compound, space group, case, theory, remark, formation enthalpy [eV]
Ag8CuIn3, "P3m1, #156", "V_Ag⁰ defect (site 6 of 8), 48-atom cell, from the pure elements", PET-OMat-S (machine-learned potential), -, 0.6
ScSeS, P-1, "neutral Se vacancy, 36-atom cell, from the pure elements", PET-MAD-S 1.6 (machine-learned potential), -, 0.2
U2W, "I4/mmm, #139", "U_W⁰ defect, 27-atom cell, W-rich", HSE06, doubtful: it includes the strain energy of another functional's geometry, -0.5
rock-salt strontium sulphide, "Fm-3m, #225", "Sr_i⁰ defect, 32-atom cell, S-rich", HSE06, doubtful: it includes the strain energy of another functional's geometry, 9.7
La2Pd6B, "P-3m1, #164", "B_i⁰ defect, 27-atom cell, from the pure elements", PET-OMat-S (machine-learned potential), -, 1.5
Ga5AlP3Sb3, Pmm2, "neutral P vacancy (site 3 of 3), 24-atom cell, from the pure elements", HSE06, doubtful: it includes the strain energy of another functional's geometry, 3.5
Cd2ZnS2Se, "P3m1, #156", "V_Cd⁰ defect (next to 1 S and 3 Se), 24-atom cell, from the pure elements", SevenNet-l3i5 (machine-learned potential), -, 2.6
TiWN2, "P3m1, #156", "Ti_W⁰ defect (site 1 of 2), 32-atom cell, from the pure elements", HSE06, doubtful: it includes the strain energy of another functional's geometry, -2.5